{"compound": "orthorhombic titanium disilicide (TiSi2)", "space_group": "Fddd, orthorhombic", "system": "oxygen trapped by the titanium vacancy, O at a site neighboring 2 Si", "method": "r2SCAN", "energy quantum of the softest of the three localised oxygen vibrations with the host held fixed [meV]": 22, "O LVM energy (middle of 3 modes, fixed host) [meV]": 56, "highest of the three localised-mode energies of oxygen (frozen host) [meV]": 76}
{"compound": "Ni2Al3", "space_group": "P-3m1", "system": "interstitial O, most stable site, O next to 4 Al, host Ni displaced off the lattice sites", "method": "r2SCAN", "energy quantum of the softest of the three localised oxygen vibrations with the host held fixed [meV]": 31, "O LVM energy (middle of 3 modes, fixed host) [meV]": 49, "highest of the three localised-mode energies of oxygen (frozen host) [meV]": 62}